When the reaction Si-CH3 + HF → Si-F + CH4 of one molecule with one Si-CH3 bond in porous OSG (SiCOH) with CH3/Si = 2/3 (Si$_{27}$C$_{18}$O$_{45}$H$_{54}$ cell) (at one 1.84 Å bond picked for a low product, with the attacked Si bonded to 3 O and 1 C, and the leaving C to 3 H and 1 Si at angles of 109°, 111° and 113° to the bond) is calculated with PBE0-D3(BJ) on r2SCAN+rVV10 geometries (remark: not checked against measurements; the glass is a bond-switching model), the reactant complex energy with respect to the isolated molecule and the empty glass is -0.07 eV.
When the reaction IrO(chd)* → Ir(chd)* + O* on Ir(111) (chd: 1,3-cyclohexadiene) is calculated with rev-vdW-DF2 (remark: this method puts whole depositions too far uphill), the reaction energy relative to isolated adsorbed species, without coadsorbate interactions is -0.16 eV.
We ran transition-state theory on r2SCAN+rVV10 on the reaction [C4H9O3P]H* + MoCl5 → [C4H9O3P]MoCl4* + HCl at a full inhibitor layer of butylphosphonic acid (bound by BuPO3H2 + OH* → PC4H10O3* + H2O; 1.4 per nm²) on amorphous WO3 with 4.1 OH per nm² (a model of tungsten's native oxide) (1.46 nm² cell, gas at 10 Pa) (remark: not checked against measurements; a chelated product may be lower; no saddle was found; one patch of a glass that a learned potential made; the products lie above the transition state; with estimated vibrations) and found that its log10 of the net rate per site in s⁻¹ at 250 °C, ignoring competing reactions is -1.4, its log10 of the net rate per site in s⁻¹ at 400 °C, ignoring competing reactions is -0.6 and its log10 of the net rate per site in s⁻¹ at 550 °C, ignoring competing reactions is -0.1.
We ran r2SCAN with HSE06 band edges on interstitial Ta in hexagonal La2O3 (P-3m1) (in the growth that favours it most, with chemical potentials relative to the elements of 0 eV for Ta) (remark: a lower state may be missing; not checked against measurements) and found that its formation energy in the +3 charge state with the Fermi level at the valence band maximum is -6.01 eV, its formation energy in the +2 charge state with the Fermi level at the valence band maximum is -2.39 eV and its formation energy in the +1 charge state with the Fermi level at the valence band maximum is 1.41 eV.